crystal & method & remark & result \\
\hline
W(CH2)(CH3)5 adsorbed on Si-terminated t-WSi2(112) & rev-vdW-DF2 & this method missed its lab check; some starts fell apart, so it may be short-lived & formation energy referenced to solid W and gas-phase CH4 and H2 6.12 eV \\
[CeF(H2O)7]³⁺(aq) ⇌ [CeF(OH)(H2O)6]²⁺(aq) + H⁺(aq) & ωB97M-V/SMD//B3LYP-D4 with 12 explicit outer waters & this method missed its lab check; the method's mean absolute error on like measurements is 1.6 log units & pK_a at 25 °C 1.1; ΔrG° at 25 °C 6.5 kJ/mol \\